First-principles data

We ran r2SCAN+rVV10 on an unbroken, regular Si-O bond in the vicinity of the a-SiO2-on-a-InGaZnO4 interface (model no. 2) (2.1 Å into the amorphous SiO2 from interface 1, total charge 0, reaction: Si-O + H2 → Si-H + H-O) (remark: one path at one site in one model; may include a change elsewhere in the stack; not checked against measurements) and found that its relative energy of the transition state (zero: separated neutral site and H2 gas molecule) is 2.55 eV and its E_FS − E(site⁰) − E(H2, gas) is 1.58 eV.